Calculated properties

Q: What does LDA give for a S_{Te} center (site 1 of 2) in SnTe2 (space group P63mc, no. 186) (1-in-16 replacement) (remark: doubtful: it includes the strain energy of another functional's geometry)?
A: The substitution energy is -0.3 eV.

Task: estimate the r²SCAN+rVV10 result for an I_{Te} center (site 3 of 3) in MoSeTe3Zr (space group P3m1, no. 156) (1-in-12 replacement).
Answer: substitution energy -0.7 eV

Q: What does r2SCAN give for a Nb_{Ta} center (site 2 of 2) in HfSe8Ta2Zr (space group Cm, no. 8) (1-in-4 replacement) (remark: doubtful: it includes the strain energy of another functional's geometry)?
A: The substitution energy is -0.1 eV.

Q: What does r2SCAN give for an Al_{Sn} center (site 1 of 4) in GeS4SeSn4 (space group Cm, no. 8) (1-in-12 replacement) (remark: doubtful: it includes the strain energy of another functional's geometry)?
A: The substitution energy is -0.2 eV.